First-principles data

LAK on r²SCAN geometries gives an O atom (bonded to 4 In; 2.64 Å from the defect) at interstitial H (charge -1; as a hydroxyl; nearest metals In at 2.5 Å, In at 2.5 Å, In at 2.6 Å, In at 2.8 Å and In at 2.8 Å) in a-In₂O₃ (remark: such values missed their lab check; a learned potential made the glass; it may ionize in a larger cell; metals trap two of the electrons, and in HSE06 such forms are almost never as stable as charge +1; includes a lasting rearrangement of the glass) a quadrupole coupling C_Q of ¹⁷O of -3.61 MHz.
B2GP-PLYP-D3(BJ)//ωB97X-D3(BJ) predicts that the gas-phase dissociative ionization e⁻ + AlCl2(Me-amd) → AlCl(Me-amd) + Cl⁺ + 2 e⁻ (Me-amd: N,N'-dimethylacetamidinato) (remark: not checked against measurements) has a thermochemical threshold energy at 0 K of 18.21 eV.
harmonic transition-state theory on r²SCAN+rVV10//rev-vdW-DF2 predicts that the dissociation of adsorbed SiF into adsorbed F and Si on Rh(211) (remark: the same calculation in rev-vdW-DF2 missed its lab check on barriers; the slab's lower magnetic state isn't used) has a log10 of the forward rate constant in s⁻¹ (200 °C) of -7.3, a log10 of the forward rate constant in s⁻¹ (300 °C) of -3.7, a log10 of the forward rate constant in s⁻¹ (400 °C) of -1.2 and a log10 of the backward rate constant in s⁻¹ (300 °C, per site at unit coverages) of 5.1.
DFT-PBEsol predicts that Zn/Ti co-substituted wurtzite AlN with cation-site fractions of 16.7% Zn and 16.7% Ti ((0001) film, -1% biaxial strain, one Al₃₂Zn₈Ti₈N₄₈ SQS, single-domain) (remark: not checked against measurements) has a piezoelectric constant e33 of 1.42 C/m², a piezoelectric constant e31 of -0.64 C/m², a piezoelectric constant e15 of -0.32 C/m² and a piezoelectric constant e31,f of a clamped film of -1.22 C/m².
r²SCAN+rVV10 gives the reaction [C2H3O2]* + WF6 → F* + [C2H3O2]WF5* at a full inhibitor layer of acetic acid (bound by AcOH → C2H3O2* + ½ H2; 5.6 per nm²), less one molecule per cell, on clean (100) surface of TiN (1.78 nm² supercell) (remark: not checked against measurements; other bonds change too) a reaction energy (from the separated reactants to the adsorbed products) of -0.95 eV.
RPBE//rev-vdW-DF2 predicts that Mo(N(CH3)2)4 adsorbed on Mo/Si-terminated tetragonal MoSi2(110) (remark: the same calculation in rev-vdW-DF2 missed its lab check) has an adsorption energy (negative if bound) of -0.61 eV and a formation energy (against Mo(s), CH4(g), NH3(g) and H2(g)) of 10.33 eV.
DFT-r2SCAN predicts that an N vacancy in the near-interface region of Si₃N₄ on polar-face Al₀.₂₅Ga₀.₇₅N (3.7 Å into amorphous Si₃N₄ from interface 2 (N face, (000-1), of Al₀.₂₅Ga₀.₇₅N), site bonded to 3 Si) (remark: one site in one model; includes a wider rearrangement of the stack; the carrier is trapped on other atoms nearby; the defect moves or rebonds away from this site; not converged with the cell's size; the same calculation in HSE06 missed its lab check) has a transition level above valence band of Al0.25Ga0.75N (+3/0) of 1.06 eV.
harmonic transition-state theory on rev-vdW-DF2 predicts that the transfer of one hydrogen atom from adsorbed CH₃CC to the Mo/N-terminated β-Mo₂N(001) surface to leave adsorbed CH₂CC (remark: this method missed its lab check on barriers) has a log10 of the forward rate constant in s⁻¹ (200 °C) of 9.2, a log10 of the forward rate constant in s⁻¹ (300 °C) of 9.7 and a log10 of the forward rate constant in s⁻¹ (400 °C) of 10.1.
ωB97M-V//ωB97X-D3(BJ) gives the gas-phase dissociative ionization e⁻ + InMe2(PH3) → InMe2 + PH3⁺ + 2 e⁻ (remark: not checked against measurements) a thermochemical threshold energy at 0 K of 10.05 eV.
r²SCAN+rVV10 gives a shorted capacitor of polar (Pca21) Hf0.5Zr0.5O2 (001) between Ti-ended TiN(111) electrodes (8 cation planes thick, ordered alloy, rock-salt TiN strained to fit the film, abrupt single-domain model, polarization counted from cubic fluorite, with 1/6 O removed for each outermost cation at its top interface, polarized toward the top interface) (remark: not checked against measurements) an out-of-plane strain in the film's middle (relative to the bulk at the same in-plane lattice) of 0.2 % and a mean out-of-plane polar cation-anion offset in the bulk of 0.29 Å.
detailed balance with unit sticking on optB88-vdW//rev-vdW-DF2 predicts that CH₃Br/t-WSi₂(112) (Si-terminated) (remark: the same calculation in rev-vdW-DF2 missed its lab check on binding energies) has a log10 of the desorption rate constant in s⁻¹ (200 °C) of 10.2, a log10 of the desorption rate constant in s⁻¹ (300 °C) of 10.9 and a log10 of the desorption rate constant in s⁻¹ (400 °C) of 11.3.
HSE06 on r²SCAN+rVV10 geometries predicts that polar o-Hf₀.₅Zr₀.₅O₂ with 6.25% of the cations replaced by Ge (epitaxial constraint: polar phase (001), biaxial strain -3%, orientation of lowest energy for this phase, 1 SQS, Hf₁₅Zr₁₅Ge₂O₆₄) (remark: not checked against measurements) has a highest filled level relative to the polar Pca21 film's (aligned at the anions) of -0.09 eV and a lowest empty level relative to the polar Pca21 film's (aligned at the anions) of 0.09 eV.